{"formula": "RbPrO2", "sg": "Cmcm", "case": "U: 5, valence: 3", "xc": "r2SCAN+U, with Pr³⁺ and U = 5 eV", "top of the occupied 4f states (r2SCAN+U) [eV]": -1.5, "r2SCAN+U energy of the lowest unoccupied 4f state [eV]": 4.4}
{"formula": "BLuO₅Yb₂", "sg": "P2/m", "case": "U: 5, valence: 2", "xc": "r2SCAN+U, with Yb²⁺ and U = 5 eV", "top of the occupied 4f states (r2SCAN+U) [eV]": -0.4}
{"formula": "C₂GdNi", "sg": "Amm2", "case": "U: 5, valence: 3", "xc": "r2SCAN+U, with Gd³⁺ and U = 5 eV", "top of the occupied 4f states (r2SCAN+U) [eV]": -8.0, "r2SCAN+U energy of the lowest unoccupied 4f state [eV]": 3.7}
{"formula": "A-type praseodymium(III) oxide", "case": "U: 5, valence: 3", "xc": "r2SCAN+U, with Pr³⁺ and U = 5 eV", "top of the occupied 4f states (r2SCAN+U) [eV]": -1.7, "r2SCAN+U energy of the lowest unoccupied 4f state [eV]": 4.2}
{"formula": "As₄CeMg₅", "sg": "P-3m1", "case": "U: 5, valence: 3", "xc": "r2SCAN+U, with Ce³⁺ and U = 5 eV", "top of the occupied 4f states (r2SCAN+U) [eV]": -4.0, "r2SCAN+U energy of the lowest unoccupied 4f state [eV]": 1.9}
{"formula": "AgSb₂Sm", "sg": "P4/nmm", "case": "U: 5, valence: 3", "xc": "r2SCAN+U, with Sm³⁺ and U = 5 eV", "top of the occupied 4f states (r2SCAN+U) [eV]": -5.5, "r2SCAN+U energy of the lowest unoccupied 4f state [eV]": 0.2}
{"formula": "Ac₃EuO₄Se₂", "sg": "P3m1", "case": "U: 5, valence: 3", "xc": "r2SCAN+U, with Eu³⁺ and U = 5 eV", "top of the occupied 4f states (r2SCAN+U) [eV]": -5.2, "r2SCAN+U energy of the lowest unoccupied 4f state [eV]": 0.5}
{"formula": "BiEuRb", "sg": "P4/nmm", "case": "U: 5, valence: 2", "xc": "r2SCAN+U, with Eu²⁺ and U = 5 eV", "top of the occupied 4f states (r2SCAN+U) [eV]": -1.2, "r2SCAN+U energy of the lowest unoccupied 4f state [eV]": 9.3}